Compound & System & Theory & Result \\
\hline
gas-phase reaction in which the acetylacetonate complex Ir(acac)(CO)2 oxidatively adds SiH2Cl2 to afford IrH(SiHCl2)(acac)(CO)2 & acac: acetylacetonate & ωB97X-D3(BJ) & q_Hirshfeld(Ir) in the first reactant 0.09 e; length of the reacting Si–H bond in the second reactant 1.47 Å; Mayer bond order (MBO) of the reactive Si–H bond in the second reactant 0.94; Si Hirshfeld charge (reactant 2) 0.35 e \\
the gas-phase oxidative addition IrCp(CO) + Si2H6 → Ir(SiH3)2Cp(CO) & - & ωB97X-D3(BJ) & q_Hirshfeld(Ir) in the first reactant 0.03 e; r_Si–Si (reacting bond, reactant 2) 2.33 Å; Mayer bond order of the reacting Si–Si bond in the second reactant 0.95; q(Si) (Hirshfeld, reacting atom of reactant 2) 0.2 e \\
the gas-phase oxidative addition IrCl(CO)3 + NH3 → IrH(NH2)Cl(CO)3 & - & ωB97X-D3(BJ) & q_Hirshfeld(Ir) in the first reactant 0.00 e; length of the reacting N–H bond in the second reactant 1.01 Å; Mayer bond order (MBO) of the reactive N–H bond in the second reactant 1.00; N Hirshfeld charge (reactant 2) -0.33 e \\
gas-phase oxidative addition Ir(MeCp) + H2 → IrH2(MeCp) & - & ωB97X-D3(BJ) & q_Hirshfeld(Ir) in the first reactant 0.03 e; r_H–H (reacting bond, reactant 2) 0.76 Å; Mayer bond order of the reacting H–H bond in the second reactant 1.00 \\